Computed values

r²SCAN+rVV10 run on otherwise H-saturated Si(110), reaction B(CH3)3(g) → B(CH3)2* + CH3* (dissociative adsorption) at two bonded surface atoms (bare Si and bare Si), surface supercell of 1.25 nm² finished: transition-state interatomic distance of the B–Si bond made in the reaction = 2.22 Å, transition-state interatomic distance of the C–Si bond made in the reaction = 2.29 Å, TS bond length of the B–C bond that is cleaved = 1.71 Å, lower bound on the imaginary frequency of the transition state = 97 cm⁻¹